Relaxed structures from a DFT study of these cases:
- MoO2Cl2 adsorbed on Si0.5Ge0.5(100), with OH on each dimer's Si and H on its Ge, on alternate sides of the row
- the reaction O-H* + MoO2Cl2 → O-MoO2Cl* + HCl on Si0.5Ge0.5(100), with OH on each dimer's Si and H on its Ge, on alternate sides of the row
- the reaction Ge-H* + MoO2Cl2 → Ge-(MoO2Cl2·H)* on Si0.5Ge0.5(100), with OH on each dimer's Si and H on its Ge, on alternate sides of the row
- the reaction MoO2Cl2 → MoO2Cl* + Cl* (opening one of the surface's Si-Ge bonds) on Si0.5Ge0.5(100), with OH on each dimer's Si and H on its Ge, on alternate sides of the row
- the reaction MoO2Cl2 → MoOCl2(H)* + O* (in which the surface's Si-Ge bond parts, with what it took from the surface in brackets, with further changes of bonds) on Si0.5Ge0.5(100), with OH on each dimer's Si and H on its Ge, on alternate sides of the row
- the reaction O-H* + MoO2Cl2 → O-MoOCl2(OH)* on Si0.5Ge0.5(100), with OH on each dimer's Si and H on its Ge, on alternate sides of the row
- the reaction Ge-H* + MoO2Cl2 → Ge-MoO2Cl* + HCl on Si0.5Ge0.5(100), with OH on each dimer's Si and H on its Ge, on alternate sides of the row

They can include metastable forms and reference structures, such as a clean host or a free molecule. Learned potentials proposed many of the starting structures, and made any amorphous part.

A slab (Ge28H24O4Si28), relaxed in r2SCAN+rVV10 with the first 32 atoms held:
84
Lattice="11.0667 0 0 0 11.0667 0 0 0 30" pbc="T T F"
H 3.598 0.842 6.015
H 9.121 0.841 6.006
H 4.704 1.916 6.021
H 10.257 1.954 6.036
H 0.807 3.582 6.037
H 6.372 3.599 6.017
H 1.93 4.685 6.029
H 7.483 4.721 6.046
H 9.133 6.326 6.044
H 3.584 6.371 6
H 4.724 7.488 6.036
H 10.237 7.505 6.044
H 0.831 9.102 6.049
H 6.342 9.119 6.042
H 1.928 10.234 6.017
H 7.467 10.225 6.018
Ge 2.767 0 6.959
Ge 8.3 0 6.959
Si 0 2.767 6.959
Ge 5.533 2.767 6.959
Ge 2.767 5.533 6.959
Si 8.3 5.533 6.959
Si 0 8.3 6.959
Si 5.533 8.3 6.959
Si 1.383 1.383 8.343
Ge 6.917 1.383 8.343
Si 4.15 4.15 8.343
Ge 9.683 4.15 8.343
Si 1.383 6.917 8.343
Si 6.917 6.917 8.343
Ge 4.15 9.683 8.343
Ge 9.683 9.683 8.343
Si 2.723 2.809 9.674
Si 0.047 5.518 9.702
Ge 5.539 5.527 9.72
Ge 2.756 8.275 9.741
Si 8.257 8.306 9.689
Si 5.547 11.051 9.714
Ge -0.001 0.042 9.76
Ge 8.333 2.738 9.787
Ge 4.118 1.391 10.987
Ge 9.663 6.905 10.991
Si 1.366 4.134 11.13
Si 6.936 4.157 11.066
Si 1.397 9.696 11.056
Si 9.716 1.394 11.226
Ge 4.168 6.913 11.215
Ge 6.905 9.671 11.165
Ge 5.535 2.774 12.382
Si 8.284 5.539 12.361
Ge 11.052 8.327 12.376
Si 2.77 11.055 12.351
Si 0.035 2.768 12.566
Ge 2.732 5.492 12.609
Si 5.541 8.302 12.628
Ge 8.337 11.062 12.636
Si 1.452 1.294 13.803
Si 6.985 6.839 13.836
Si 4.088 9.767 13.821
Ge 6.838 1.435 13.947
Ge 9.635 4.226 13.852
Ge 1.294 6.979 13.931
Si 9.767 9.613 13.921
Ge 4.214 4.081 13.959
Si 5.011 0.437 15.112
Ge 3.258 2.162 15.134
Si 6.048 5.086 15.121
Si 10.533 6.027 15.136
Ge 8.801 7.772 15.114
Ge 2.257 8.895 15.104
Si 0.489 10.617 15.073
Ge 7.775 3.331 15.165
O 0.046 -0.001 16.608
H 2.816 2.487 16.575
H 8.186 2.994 16.607
O 5.563 5.534 16.644
H 8.375 8.128 16.551
H 2.663 8.567 16.559
O 5.49 11.054 16.635
O 10.874 5.477 16.663
H 0.507 0.755 16.983
H 4.885 10.496 17.131
H 6.218 5.974 17.193
H 0.275 6.08 17.247

A slab (ClGe28H23MoO6Si28), relaxed in r2SCAN+rVV10 with the first 32 atoms held:
87
Lattice="11.0667 0 0 0 11.0667 0 0 0 30" pbc="T T F"
H 3.598 0.842 6.015
H 9.121 0.841 6.006
H 4.704 1.916 6.021
H 10.257 1.954 6.036
H 0.807 3.582 6.037
H 6.372 3.599 6.017
H 1.93 4.685 6.029
H 7.483 4.721 6.046
H 9.133 6.326 6.044
H 3.584 6.371 6
H 4.724 7.488 6.036
H 10.237 7.505 6.044
H 0.831 9.102 6.049
H 6.342 9.119 6.042
H 1.928 10.234 6.017
H 7.467 10.225 6.018
Ge 2.767 0 6.959
Ge 8.3 0 6.959
Si 0 2.767 6.959
Ge 5.533 2.767 6.959
Ge 2.767 5.533 6.959
Si 8.3 5.533 6.959
Si 0 8.3 6.959
Si 5.533 8.3 6.959
Si 1.383 1.383 8.343
Ge 6.917 1.383 8.343
Si 4.15 4.15 8.343
Ge 9.683 4.15 8.343
Si 1.383 6.917 8.343
Si 6.917 6.917 8.343
Ge 4.15 9.683 8.343
Ge 9.683 9.683 8.343
Si 2.722 2.81 9.674
Si 0.045 5.517 9.7
Ge 5.54 5.528 9.723
Ge 2.755 8.278 9.743
Si 8.255 8.305 9.689
Si 5.546 11.048 9.712
Ge 0 0.043 9.762
Ge 8.336 2.737 9.788
Ge 4.112 1.383 10.982
Ge 9.661 6.904 10.989
Si 1.36 4.132 11.127
Si 6.941 4.158 11.069
Si 1.398 9.7 11.06
Si 9.717 1.395 11.23
Ge 4.169 6.917 11.216
Ge 6.904 9.671 11.166
Ge 5.544 2.756 12.368
Si 8.291 5.537 12.371
Ge 11.053 8.323 12.368
Si 2.77 11.058 12.363
Si 0.033 2.772 12.574
Ge 2.72 5.502 12.598
Si 5.537 8.31 12.636
Ge 8.336 11.058 12.635
Si 1.446 1.296 13.815
Si 7.001 6.858 13.845
Si 4.087 9.773 13.843
Ge 4.2 4.069 13.917
Ge 9.655 4.246 13.873
Ge 1.298 6.991 13.928
Si 9.764 9.6 13.912
Ge 6.828 1.419 13.956
Si 6.068 5.049 15.047
Si 4.98 0.455 15.145
Ge 3.249 2.18 15.143
Ge 8.816 7.767 15.145
Ge 2.249 8.901 15.111
Si 0.474 10.609 15.071
Ge 7.794 3.31 15.16
Si 10.572 6.042 15.18
H 2.83 2.54 16.58
H 8.153 3.01 16.622
O 5.61 5.509 16.601
H 8.366 8.156 16.562
H 2.631 8.581 16.563
O 11.024 11.034 16.586
O 5.25 0.09 16.735
O 10.969 5.624 16.717
H 0.85 5.608 16.928
H 5.843 10.429 16.945
H 0.554 0.482 17.136
O 2.762 5.75 17.062
Mo 4.28 5.863 17.824
Cl 4.588 7.931 18.689
O 4.33 4.724 19.058

A slab (Ge28H24O4Si28), relaxed in r2SCAN+rVV10 with the first 32 atoms held:
84
Lattice="11.0667 0 0 0 11.0667 0 0 0 30" pbc="T T F"
H 3.598 0.842 6.015
H 9.121 0.841 6.005
H 4.704 1.916 6.021
H 10.257 1.954 6.036
H 0.807 3.582 6.037
H 6.372 3.599 6.017
H 1.93 4.685 6.029
H 7.483 4.721 6.046
H 9.133 6.326 6.044
H 3.584 6.371 6
H 4.724 7.489 6.036
H 10.237 7.505 6.044
H 0.831 9.102 6.049
H 6.342 9.119 6.042
H 1.928 10.234 6.017
H 7.467 10.225 6.018
Ge 2.767 0 6.959
Ge 8.3 0 6.959
Si 0 2.767 6.959
Ge 5.533 2.767 6.959
Ge 2.767 5.533 6.959
Si 8.3 5.533 6.959
Si 0 8.3 6.959
Si 5.533 8.3 6.959
Si 1.383 1.383 8.343
Ge 6.917 1.383 8.343
Si 4.15 4.15 8.343
Ge 9.683 4.15 8.343
Si 1.383 6.917 8.343
Si 6.917 6.917 8.343
Ge 4.15 9.683 8.343
Ge 9.683 9.683 8.343
Si 2.723 2.809 9.674
Si 0.046 5.518 9.703
Ge 5.536 5.53 9.721
Ge 2.756 8.276 9.742
Si 8.257 8.305 9.688
Si 5.547 11.05 9.714
Ge 0.003 0.04 9.76
Ge 8.334 2.738 9.786
Ge 4.115 1.387 10.987
Ge 9.663 6.906 10.992
Si 1.362 4.132 11.129
Si 6.938 4.161 11.062
Si 1.399 9.696 11.061
Si 9.72 1.394 11.223
Ge 4.165 6.916 11.218
Ge 6.904 9.669 11.166
Ge 5.536 2.776 12.371
Si 8.28 5.544 12.363
Ge 11.055 8.324 12.377
Si 2.772 11.054 12.361
Si 0.036 2.765 12.57
Ge 2.724 5.494 12.607
Si 5.538 8.305 12.635
Ge 8.345 11.057 12.629
Si 1.45 1.29 13.813
Ge 9.644 4.238 13.849
Si 6.989 6.85 13.844
Si 4.083 9.762 13.839
Ge 6.837 1.429 13.93
Ge 4.216 4.085 13.946
Ge 1.3 6.986 13.938
Si 9.768 9.609 13.921
Si 5.012 0.432 15.112
Ge 3.267 2.164 15.127
Ge 7.767 3.336 15.141
Si 6.048 5.101 15.116
Si 10.543 6.047 15.143
Ge 8.798 7.777 15.128
Ge 2.262 8.887 15.131
Si 0.49 10.603 15.08
H 2.84 2.5 16.574
H 8.168 3 16.596
O 5.694 5.644 16.643
H 8.373 8.144 16.558
H 2.663 8.545 16.574
O 5.382 10.963 16.638
O 0.004 11.054 16.604
O 11.02 5.621 16.673
H 6.07 0.371 17.11
H 0.651 0.46 17.134
H 5.023 5.161 17.133
H 10.355 5.209 17.231

A slab (Cl2Ge28H24MoO6Si28), relaxed in r2SCAN+rVV10 with the first 32 atoms held:
89
Lattice="11.0667 0 0 0 11.0667 0 0 0 30" pbc="T T F"
H 3.598 0.842 6.015
H 9.121 0.841 6.005
H 4.704 1.916 6.021
H 10.257 1.954 6.036
H 0.807 3.582 6.037
H 6.372 3.599 6.016
H 1.93 4.685 6.029
H 7.483 4.721 6.046
H 9.133 6.326 6.044
H 3.584 6.371 6
H 4.724 7.488 6.036
H 10.237 7.505 6.044
H 0.831 9.102 6.049
H 6.342 9.119 6.042
H 1.928 10.234 6.016
H 7.467 10.225 6.018
Ge 2.767 0 6.959
Ge 8.3 0 6.959
Si 0 2.767 6.959
Ge 5.533 2.767 6.959
Ge 2.767 5.533 6.959
Si 8.3 5.533 6.959
Si 0 8.3 6.959
Si 5.533 8.3 6.959
Si 1.383 1.383 8.343
Ge 6.917 1.383 8.343
Si 4.15 4.15 8.343
Ge 9.683 4.15 8.343
Si 1.383 6.917 8.343
Si 6.917 6.917 8.343
Ge 4.15 9.683 8.343
Ge 9.683 9.683 8.343
Si 2.724 2.81 9.678
Si 0.047 5.519 9.708
Ge 5.533 5.529 9.722
Ge 2.754 8.273 9.745
Si 8.255 8.306 9.69
Si 5.545 11.05 9.719
Ge 0.001 0.04 9.761
Ge 8.335 2.74 9.788
Ge 4.118 1.391 10.992
Ge 9.661 6.908 10.995
Si 1.37 4.139 11.135
Si 6.934 4.159 11.06
Si 1.402 9.696 11.062
Si 9.726 1.4 11.221
Ge 4.157 6.909 11.222
Ge 6.902 9.668 11.168
Ge 5.538 2.781 12.379
Si 8.27 5.547 12.362
Ge 11.048 8.328 12.385
Si 2.768 11.058 12.363
Ge 8.346 0.001 12.623
Si 0.048 2.769 12.575
Ge 2.726 5.485 12.647
Si 5.529 8.297 12.636
Si 1.466 1.302 13.824
Ge 9.636 4.23 13.837
Si 6.969 6.838 13.85
Si 4.077 9.756 13.828
Ge 6.849 1.435 13.927
Si 9.779 9.637 13.917
Ge 4.23 4.074 13.979
Ge 1.313 7.012 13.965
Si 5.026 0.413 15.102
Ge 3.298 2.138 15.141
Si 10.449 6.099 15.107
Ge 8.745 7.843 15.116
Si 0.485 10.648 15.11
Ge 7.783 3.331 15.164
Si 6.061 5.086 15.164
Ge 2.25 8.925 15.164
O 0.061 0.049 16.629
H 2.932 2.406 16.604
H 8.211 2.976 16.598
H 8.347 8.177 16.556
H 2.676 8.578 16.593
O 5.389 10.895 16.605
O 5.752 5.547 16.711
O 10.739 5.652 16.665
H 0.156 0.99 16.837
O 0.306 2.949 16.91
Cl 2.505 5.379 16.868
H 4.852 5.442 17.046
H 5.734 0.439 17.261
Mo 0.539 4.389 17.746
O 10.239 4.626 19.024
Cl 1.879 3.734 19.543
H 10.412 4.308 19.918

A slab (Ge28H24O4Si28), relaxed in r2SCAN+rVV10 with the first 32 atoms held:
84
Lattice="11.0667 0 0 0 11.0667 0 0 0 30" pbc="T T F"
H 3.598 0.842 6.015
H 9.121 0.841 6.006
H 4.704 1.916 6.021
H 10.257 1.954 6.036
H 0.807 3.582 6.037
H 6.372 3.599 6.017
H 1.93 4.685 6.029
H 7.483 4.721 6.046
H 9.133 6.326 6.044
H 3.584 6.371 6
H 4.724 7.488 6.036
H 10.237 7.505 6.044
H 0.831 9.102 6.049
H 6.342 9.119 6.042
H 1.928 10.234 6.017
H 7.467 10.225 6.018
Ge 2.767 0 6.959
Ge 8.3 0 6.959
Si 0 2.767 6.959
Ge 5.533 2.767 6.959
Ge 2.767 5.533 6.959
Si 8.3 5.533 6.959
Si 0 8.3 6.959
Si 5.533 8.3 6.959
Si 1.383 1.383 8.343
Ge 6.917 1.383 8.343
Si 4.15 4.15 8.343
Ge 9.683 4.15 8.343
Si 1.383 6.917 8.343
Si 6.917 6.917 8.343
Ge 4.15 9.683 8.343
Ge 9.683 9.683 8.343
Si 2.724 2.809 9.675
Si 0.048 5.515 9.703
Ge 5.537 5.529 9.721
Ge 2.756 8.276 9.741
Si 8.257 8.306 9.688
Si 5.545 11.051 9.715
Ge 0 0.041 9.76
Ge 8.334 2.739 9.787
Ge 4.116 1.39 10.991
Ge 9.663 6.903 10.989
Si 1.365 4.13 11.132
Si 6.937 4.159 11.064
Si 1.4 9.699 11.058
Si 9.717 1.395 11.225
Ge 4.165 6.914 11.216
Ge 6.903 9.67 11.165
Ge 5.538 2.776 12.379
Si 8.278 5.546 12.362
Ge 11.058 8.322 12.37
Si 2.765 11.06 12.361
Si 0.034 2.764 12.572
Ge 2.734 5.486 12.61
Si 5.537 8.305 12.631
Ge 8.339 11.059 12.63
Si 1.454 1.3 13.824
Ge 9.642 4.238 13.846
Si 6.98 6.844 13.846
Si 4.089 9.774 13.829
Ge 6.839 1.431 13.944
Ge 1.301 6.98 13.93
Si 9.772 9.609 13.908
Ge 4.223 4.084 13.962
Si 5.009 0.45 15.119
Ge 3.259 2.174 15.147
Si 6.074 5.073 15.136
Si 10.546 6.043 15.138
Ge 8.801 7.775 15.114
Ge 2.259 8.891 15.108
Si 0.491 10.615 15.075
Ge 7.787 3.324 15.158
H 8.386 8.149 16.548
O 5.503 0.009 16.641
O 0.129 0.094 16.601
H 2.834 2.512 16.585
H 8.198 2.999 16.605
H 2.668 8.555 16.559
O 5.786 5.45 16.725
O 11.019 5.633 16.672
H 5.077 6.072 16.906
H 10.621 10.601 17.131
H 10.426 5.067 17.174
H 4.834 10.7 17.22

A slab (Ge28H24O4Si28), relaxed in r2SCAN+rVV10 with the first 32 atoms held:
84
Lattice="11.0667 0 0 0 11.0667 0 0 0 30" pbc="T T F"
H 3.598 0.842 6.015
H 9.121 0.841 6.006
H 4.704 1.916 6.021
H 10.257 1.954 6.036
H 0.807 3.582 6.037
H 6.372 3.599 6.017
H 1.93 4.685 6.029
H 7.483 4.721 6.046
H 9.133 6.326 6.044
H 3.584 6.371 6
H 4.724 7.488 6.036
H 10.237 7.505 6.044
H 0.831 9.102 6.049
H 6.342 9.119 6.042
H 1.928 10.234 6.017
H 7.467 10.225 6.018
Ge 2.767 0 6.959
Ge 8.3 0 6.959
Si 0 2.767 6.959
Ge 5.533 2.767 6.959
Ge 2.767 5.533 6.959
Si 8.3 5.533 6.959
Si 0 8.3 6.959
Si 5.533 8.3 6.959
Si 1.383 1.383 8.343
Ge 6.917 1.383 8.343
Si 4.15 4.15 8.343
Ge 9.683 4.15 8.343
Si 1.383 6.917 8.343
Si 6.917 6.917 8.343
Ge 4.15 9.683 8.343
Ge 9.683 9.683 8.343
Si 2.723 2.809 9.674
Si 0.046 5.517 9.702
Ge 5.536 5.529 9.721
Ge 2.755 8.275 9.742
Si 8.257 8.306 9.688
Si 5.547 11.05 9.714
Ge 0.001 0.041 9.761
Ge 8.334 2.738 9.787
Ge 4.117 1.389 10.988
Ge 9.664 6.906 10.99
Si 1.364 4.131 11.129
Si 6.936 4.159 11.064
Si 1.399 9.696 11.061
Si 9.717 1.394 11.225
Ge 4.164 6.915 11.218
Ge 6.905 9.671 11.166
Ge 5.54 2.771 12.378
Si 8.28 5.544 12.359
Ge 11.056 8.323 12.377
Si 2.773 11.055 12.359
Si 0.035 2.766 12.568
Ge 2.725 5.492 12.61
Si 5.536 8.307 12.631
Ge 8.34 11.061 12.633
Si 1.449 1.289 13.812
Ge 9.641 4.238 13.846
Si 6.988 6.851 13.838
Si 4.088 9.768 13.838
Ge 6.834 1.425 13.948
Ge 4.221 4.087 13.95
Ge 1.301 6.985 13.939
Si 9.77 9.611 13.918
Si 4.986 0.456 15.131
Ge 3.252 2.178 15.132
Ge 7.772 3.333 15.147
Si 6.059 5.102 15.117
Si 10.544 6.041 15.141
Ge 8.8 7.776 15.121
Ge 2.266 8.888 15.126
Si 0.492 10.602 15.081
H 2.825 2.506 16.578
H 8.184 3.011 16.599
O 5.711 5.672 16.637
H 8.369 8.147 16.55
H 2.666 8.549 16.571
O 0.007 11.046 16.605
O 5.276 0.09 16.723
O 11.012 5.612 16.672
H 5.909 10.457 16.906
H 0.655 0.442 17.143
H 5.186 5.103 17.206
H 10.367 5.135 17.201

A slab (ClGe28H23MoO6Si28), relaxed in r2SCAN+rVV10 with the first 32 atoms held:
87
Lattice="11.0667 0 0 0 11.0667 0 0 0 30" pbc="T T F"
H 3.598 0.842 6.015
H 9.121 0.841 6.006
H 4.704 1.916 6.021
H 10.257 1.954 6.036
H 0.807 3.582 6.037
H 6.372 3.599 6.017
H 1.93 4.685 6.029
H 7.483 4.721 6.046
H 9.133 6.326 6.044
H 3.584 6.371 6
H 4.724 7.488 6.036
H 10.237 7.505 6.044
H 0.831 9.102 6.049
H 6.342 9.119 6.042
H 1.928 10.234 6.017
H 7.467 10.225 6.018
Ge 2.767 0 6.959
Ge 8.3 0 6.959
Si 0 2.767 6.959
Ge 5.533 2.767 6.959
Ge 2.767 5.533 6.959
Si 8.3 5.533 6.959
Si 0 8.3 6.959
Si 5.533 8.3 6.959
Si 1.383 1.383 8.343
Ge 6.917 1.383 8.343
Si 4.15 4.15 8.343
Ge 9.683 4.15 8.343
Si 1.383 6.917 8.343
Si 6.917 6.917 8.343
Ge 4.15 9.683 8.343
Ge 9.683 9.683 8.343
Si 2.728 2.807 9.677
Si 0.065 5.512 9.695
Ge 5.528 5.536 9.724
Ge 2.743 8.281 9.747
Si 8.255 8.307 9.683
Si 5.541 11.063 9.719
Ge 0.006 0.037 9.768
Ge 8.335 2.724 9.778
Ge 4.112 1.398 11.013
Si 6.928 4.14 11.038
Ge 9.689 6.914 10.959
Si 1.381 4.134 11.135
Si 1.401 9.702 11.087
Si 9.716 1.389 11.227
Ge 4.148 6.924 11.226
Ge 6.895 9.671 11.155
Si 8.325 5.507 12.274
Ge 5.524 2.807 12.404
Ge 11.031 8.329 12.396
Si 2.791 11.044 12.394
Si 0.053 2.758 12.557
Ge 2.719 5.506 12.644
Si 5.52 8.325 12.625
Ge 8.324 11.054 12.627
Si 7.023 6.824 13.679
Si 1.442 1.283 13.819
Ge 9.658 4.233 13.815
Ge 6.812 1.411 13.929
Si 9.731 9.611 13.945
Si 4.1 9.771 13.911
Ge 4.22 4.126 14.029
Ge 1.261 6.994 13.972
Si 6.2 5.098 15.038
Ge 3.232 2.187 15.149
Ge 7.82 3.279 15.099
Ge 8.705 7.762 15.122
Si 0.471 10.599 15.102
Si 4.99 0.492 15.189
Si 10.472 6.046 15.165
Ge 2.247 8.89 15.153
O 5.547 8.421 16.319
H 2.787 2.511 16.59
H 8.203 3.014 16.567
O 6.254 5.812 16.582
H 2.607 8.553 16.607
O 11.057 11.043 16.623
O 5.32 0.296 16.784
O 10.721 5.663 16.754
H 0.274 4.954 16.946
H 6.122 10.88 17.042
Mo 7.018 8.138 17.1
H 0.675 0.216 17.252
H 6.32 5.229 17.348
O 7.561 9.693 17.499
Cl 7.081 7.061 19.121

A slab (ClGe28H23MoO6Si28), relaxed in r2SCAN+rVV10 with the first 32 atoms held:
87
Lattice="11.0667 0 0 0 11.0667 0 0 0 30" pbc="T T F"
H 3.598 0.842 6.015
H 9.121 0.841 6.006
H 4.704 1.916 6.021
H 10.257 1.954 6.036
H 0.807 3.582 6.037
H 6.372 3.599 6.017
H 1.93 4.685 6.029
H 7.483 4.721 6.046
H 9.133 6.326 6.044
H 3.584 6.371 6
H 4.724 7.488 6.036
H 10.237 7.505 6.044
H 0.831 9.102 6.049
H 6.342 9.119 6.042
H 1.928 10.234 6.017
H 7.467 10.225 6.018
Ge 2.767 0 6.959
Ge 8.3 0 6.959
Si 0 2.767 6.959
Ge 5.533 2.767 6.959
Ge 2.767 5.533 6.959
Si 8.3 5.533 6.959
Si 0 8.3 6.959
Si 5.533 8.3 6.959
Si 1.383 1.383 8.343
Ge 6.917 1.383 8.343
Si 4.15 4.15 8.343
Ge 9.683 4.15 8.343
Si 1.383 6.917 8.343
Si 6.917 6.917 8.343
Ge 4.15 9.683 8.343
Ge 9.683 9.683 8.343
Si 2.725 2.806 9.678
Si 0.052 5.513 9.7
Ge 5.538 5.53 9.722
Ge 2.755 8.277 9.74
Si 8.255 8.308 9.689
Si 5.541 11.056 9.717
Ge 0.001 0.041 9.762
Ge 8.334 2.734 9.785
Ge 4.116 1.392 11.004
Ge 9.671 6.905 10.979
Si 1.366 4.129 11.133
Si 6.932 4.149 11.06
Si 1.409 9.706 11.059
Si 9.712 1.39 11.228
Ge 4.164 6.919 11.215
Ge 6.9 9.676 11.164
Si 8.295 5.531 12.338
Ge 5.539 2.777 12.395
Ge -0.001 8.321 12.361
Si 2.774 11.054 12.379
Ge 8.321 -0.001 12.642
Si 0.035 2.756 12.568
Ge 2.735 5.492 12.608
Si 5.522 8.326 12.63
Si 1.44 1.286 13.825
Ge 9.635 4.221 13.848
Si 6.97 6.83 13.782
Ge 1.313 6.997 13.929
Si 9.785 9.62 13.893
Si 4.084 9.777 13.875
Ge 6.816 1.424 13.975
Ge 4.215 4.093 13.969
Ge 3.23 2.193 15.145
Si 6.075 5.109 15.111
Si 10.553 6.033 15.116
Ge 8.792 7.751 15.052
Ge 2.254 8.889 15.149
Si 0.484 10.614 15.117
Si 4.965 0.473 15.183
Ge 7.774 3.329 15.165
O 0.09 0.128 16.605
H 2.796 2.548 16.576
H 8.19 3.024 16.615
O 5.8 5.79 16.601
H 2.654 8.518 16.585
O 10.812 5.719 16.72
O 5.223 0.172 16.77
H 0.23 4.925 16.96
H 5.762 10.474 17.038
H 10.641 10.615 17.187
H 5.698 5.209 17.36
O 6.767 9.059 17.428
Mo 8.227 8.197 17.507
O 9.494 9.248 17.91
Cl 8.176 6.381 18.843

A slab (Cl2Ge28H24MoO6Si28), relaxed in r2SCAN+rVV10 with the first 32 atoms held:
89
Lattice="11.0667 0 0 0 11.0667 0 0 0 30" pbc="T T F"
H 3.598 0.842 6.015
H 9.121 0.841 6.005
H 4.704 1.916 6.021
H 10.257 1.954 6.036
H 0.807 3.582 6.037
H 6.372 3.599 6.017
H 1.93 4.685 6.029
H 7.483 4.721 6.046
H 9.133 6.326 6.044
H 3.584 6.371 6
H 4.724 7.489 6.036
H 10.237 7.505 6.044
H 0.831 9.102 6.049
H 6.342 9.119 6.042
H 1.928 10.234 6.017
H 7.467 10.225 6.018
Ge 2.767 0 6.959
Ge 8.3 0 6.959
Si 0 2.767 6.959
Ge 5.533 2.767 6.959
Ge 2.767 5.533 6.959
Si 8.3 5.533 6.959
Si 0 8.3 6.959
Si 5.533 8.3 6.959
Si 1.383 1.383 8.343
Ge 6.917 1.383 8.343
Si 4.15 4.15 8.343
Ge 9.683 4.15 8.343
Si 1.383 6.917 8.343
Si 6.917 6.917 8.343
Ge 4.15 9.683 8.343
Ge 9.683 9.683 8.343
Si 2.723 2.811 9.671
Si 0.047 5.517 9.701
Ge 5.544 5.524 9.725
Ge 2.757 8.275 9.745
Si 8.253 8.305 9.685
Si 5.544 11.05 9.713
Ge 11.066 0.045 9.759
Ge 8.335 2.739 9.791
Ge 4.114 1.391 10.983
Ge 9.658 6.904 10.984
Si 1.37 4.137 11.127
Si 6.941 4.156 11.08
Si 1.396 9.703 11.054
Si 9.718 1.395 11.23
Ge 4.172 6.909 11.218
Ge 6.896 9.664 11.161
Ge 5.532 2.766 12.384
Si 8.291 5.545 12.377
Ge 11.048 8.327 12.358
Si 2.766 11.064 12.354
Si 0.045 2.774 12.566
Ge 2.735 5.493 12.613
Si 5.533 8.302 12.638
Ge 8.329 11.05 12.62
Si 1.461 1.311 13.813
Si 4.072 9.767 13.824
Ge 6.816 1.394 13.941
Ge 9.679 4.251 13.864
Si 6.994 6.858 13.862
Ge 1.299 6.996 13.911
Si 9.758 9.606 13.9
Ge 4.197 4.062 13.973
Si 6.112 5.016 15.043
Si 0.468 10.64 15.045
Ge 7.825 3.275 15.114
Ge 8.816 7.772 15.142
Ge 2.215 8.925 15.083
Si 4.996 0.401 15.152
Ge 3.264 2.149 15.179
Si 10.578 6.061 15.169
O 0.119 0.141 16.563
H 2.822 2.518 16.602
H 8.147 3.018 16.6
H 8.389 8.157 16.569
H 2.531 8.66 16.557
O 5.844 5.372 16.712
O 10.992 5.683 16.721
O 5.389 10.964 16.672
O 3.217 5.944 16.834
H 5.346 10.011 16.829
H 0.87 5.607 16.901
O 5.138 7.95 16.872
H 10.78 10.599 17.186
H 6.34 4.84 17.348
Mo 4.408 6.706 17.768
Cl 3.168 7.867 19.273
Cl 5.515 5.584 19.486

A slab (Ge28H24O4Si28), relaxed in r2SCAN+rVV10 with the first 32 atoms held:
84
Lattice="11.0667 0 0 0 11.0667 0 0 0 30" pbc="T T F"
H 3.598 0.842 6.015
H 9.121 0.841 6.006
H 4.704 1.916 6.021
H 10.257 1.954 6.036
H 0.807 3.582 6.037
H 6.372 3.599 6.017
H 1.93 4.685 6.029
H 7.483 4.721 6.046
H 9.133 6.326 6.044
H 3.584 6.371 6
H 4.724 7.488 6.036
H 10.237 7.505 6.044
H 0.831 9.102 6.049
H 6.342 9.119 6.042
H 1.928 10.234 6.017
H 7.467 10.225 6.018
Ge 2.767 0 6.959
Ge 8.3 0 6.959
Si 0 2.767 6.959
Ge 5.533 2.767 6.959
Ge 2.767 5.533 6.959
Si 8.3 5.533 6.959
Si 0 8.3 6.959
Si 5.533 8.3 6.959
Si 1.383 1.383 8.343
Ge 6.917 1.383 8.343
Si 4.15 4.15 8.343
Ge 9.683 4.15 8.343
Si 1.383 6.917 8.343
Si 6.917 6.917 8.343
Ge 4.15 9.683 8.343
Ge 9.683 9.683 8.343
Si 2.723 2.808 9.675
Si 0.046 5.516 9.703
Ge 5.537 5.53 9.721
Ge 2.755 8.277 9.742
Si 8.257 8.305 9.689
Si 5.547 11.05 9.715
Ge 0.001 0.041 9.76
Ge 8.335 2.738 9.786
Ge 4.115 1.386 10.989
Ge 9.663 6.904 10.991
Si 1.363 4.13 11.13
Si 6.938 4.16 11.062
Si 1.399 9.698 11.06
Si 9.718 1.395 11.224
Ge 4.165 6.917 11.217
Ge 6.904 9.669 11.167
Ge 5.538 2.774 12.371
Si 8.28 5.544 12.364
Ge 11.056 8.324 12.374
Si 2.768 11.057 12.364
Si 0.036 2.763 12.572
Ge 2.726 5.493 12.606
Si 5.536 8.306 12.634
Ge 8.345 11.057 12.629
Si 1.448 1.29 13.823
Si 6.988 6.851 13.844
Si 4.08 9.762 13.839
Ge 6.832 1.424 13.934
Ge 4.216 4.083 13.943
Ge 9.646 4.24 13.852
Ge 1.299 6.985 13.935
Si 9.777 9.614 13.919
Si 4.998 0.434 15.117
Ge 3.261 2.173 15.135
Ge 7.765 3.337 15.137
Si 6.045 5.102 15.114
Si 10.541 6.054 15.144
Ge 8.797 7.784 15.122
Ge 2.271 8.874 15.138
Si 0.515 10.586 15.095
H 2.845 2.52 16.577
H 8.166 3.002 16.595
O 5.691 5.638 16.644
H 8.376 8.148 16.554
H 2.669 8.533 16.58
O 5.36 10.935 16.633
O 11.018 5.643 16.678
O 0.205 10.976 16.68
H 10.625 0.602 16.837
H 4.99 5.182 17.115
H 5.751 0.489 17.253
H 10.327 5.376 17.29
